Simulation summary

Re4S4Te3Se (No. 160) by DFT-PBEsol (remark: without LO-TO splitting) → top zone-centre optical mode 454 cm^-1
Hf2AlSi2 (No. 71) by HSE03 → calculated energy band gap 0.0 eV